Computed values

DFT (r2SCAN) run on Hf3C2O (C2/m) finished: occupation n_5d per Hf atom = 2.6, hafnium 5d band centre (filled states only, Fermi level at zero) = -4.33 eV, occupation n_2p per C atom = 3.4, carbon 2p band centre (filled states only, Fermi level at zero) = -4.02 eV, occupation n_2p per O atom = 4.9, oxygen 2p band centre (filled states only, Fermi level at zero) = -6.99 eV
DFT (r2SCAN) run on Hf4Ir3Zn (I4/mmm) finished: occupation n_5d per Hf atom = 3.1, hafnium 5d band centre (filled states only, Fermi level at zero) = -3.26 eV, occupation n_5d per Ir atom = 8.0, iridium 5d band centre (filled states only, Fermi level at zero) = -3.51 eV, occupation n_3d per Zn atom = 9.9, zinc 3d band centre (filled states only, Fermi level at zero) = -7.93 eV
DFT (r2SCAN) run on SrPdO2 (Cmcm) finished: occupation n_4d per Pd atom = 8.6, occupied Pd 4d band centre relative to the VBM = -3.28 eV, occupation n_2p per O atom = 5.1, occupied O 2p band centre relative to the VBM = -3.93 eV
DFT (r2SCAN) run on Ba2NiCu3Si2 (P3m1) finished: occupation n_5p per Ba atom = 6.0, barium 5p band centre (filled states only, Fermi level at zero) = -14.13 eV, occupation n_3d per Ni atom = 9.0, nickel 3d band centre (filled states only, Fermi level at zero) = -1.76 eV, occupation n_3d per Cu atom = 9.8, copper 3d band centre (filled states only, Fermi level at zero) = -3.56 eV
DFT (r2SCAN) run on LiCa2InGe2 (Pnma) finished: occupation n_4p per Ge atom = 3.8, occupied Ge 4p band centre relative to the VBM = -2.23 eV
DFT (r2SCAN) run on LiLaTl2 (Fm-3m) finished: occupation n_6p per Tl atom = 2.0, thallium 6p band centre (filled states only, Fermi level at zero) = -1.62 eV
DFT (r2SCAN) run on CsAsF6 (caesium hexafluoroarsenate) (R-3) finished: occupation n_2p per F atom = 5.6, occupied F 2p band centre relative to the VBM = -1.52 eV
DFT (r2SCAN) run on Sm2O2Te (I4/mmm) finished: occupation n_5p per Te atom = 4.8, occupied Te 5p band centre relative to the VBM = -1.78 eV
DFT (r2SCAN) run on YAg3Ga3 (P2_1/m) finished: occupation n_4d per Y atom = 2.2, yttrium 4d band centre (filled states only, Fermi level at zero) = -2.48 eV, occupation n_4d per Ag atom = 9.8, silver 4d band centre (filled states only, Fermi level at zero) = -5.28 eV, occupation n_4s per Ga atom = 1.2, gallium 4s band centre (filled states only, Fermi level at zero) = -6.75 eV
DFT (r2SCAN) run on Zr2Rh5Ge (Pbam) finished: occupation n_4p per Ge atom = 2.8, germanium 4p band centre (filled states only, Fermi level at zero) = -4.14 eV
DFT (r2SCAN) run on BaSr(CN2)Br2 (Cm) finished: occupation n_5p per Ba atom = 6.0, occupied Ba 5p band centre relative to the VBM = -11.43 eV, occupation n_2p per C atom = 1.9, occupied C 2p band centre relative to the VBM = -4.15 eV, occupation n_2p per N atom = 4.2, occupied N 2p band centre relative to the VBM = -2.38 eV
DFT (r2SCAN) run on Ba2Ni (P4_2/mnm) finished: occupation n_5p per Ba atom = 6.0, barium 5p band centre (filled states only, Fermi level at zero) = -14.06 eV, occupation n_3d per Ni atom = 9.2, nickel 3d band centre (filled states only, Fermi level at zero) = -1.26 eV